Simulation summary

r²SCAN gives Mg4HfAu5 (space group P4/mmm, No. 123) a bare intraband plasma frequency ħω_p of 6.70 eV, a minimum unscreened plasma energy over polarizations of 5.91 eV, a −ε′/ε″ (633 nm) of 1.3, a solar-weighted absorptance of an optically thick sample of 21 %, a visible light transmittance of a 10 nm film of 26 % and a spectral width of the indefinite-permittivity range of 0.00 eV.
r²SCAN gives Ta2Rh2Au (space group P4/mbm, No. 127) a bare intraband plasma frequency ħω_p of 3.88 eV, a minimum unscreened plasma energy over polarizations of 3.69 eV, a lowest plasmon frequency of 11.28 eV, a solar-weighted absorptance of an optically thick sample of 44 %, a visible light transmittance of a 10 nm film of 23 % and a spectral width of the indefinite-permittivity range of 0.00 eV.